DFT results

* dititanium nitride (space group No. 136), P<sub>i</sub>, energetically preferred kick-out site, P on the N site with the N atom pushed off-lattice, P coordinated by 6 Ti: DFT (r2SCAN) net Bader charge of phosphorus -2.20 e, phosphorus atomic volume V from Bader partitioning 21.2 Å³
* zinc-blende indium phosphide, Nb<sub>In</sub>, charge +2, atom: P with 1 Nb at 2.40 Å and 3 In at 2.66 Å, 2.4 Å from the defect: DFT (r2SCAN) P Bader charge q (ground state) -0.93 e, Bader charge difference Δq of P (defective minus pristine crystal) -0.11 e